- ScTaPd14 (space group P4/mmm): r²SCAN DOS(E_F) 0.88 per eV per atom
- Sc3Ni8Bi (space group P3m1, #156): r²SCAN DOS(E_F) 0.65 per eV per atom
- La2ScIr3Ge4 (space group P-4m2, #115): r²SCAN DOS(E_F) 0.57 per eV per atom
- Zr4Ti2In3C3 (space group C2/c): r²SCAN DOS(E_F) 0.27 per eV per atom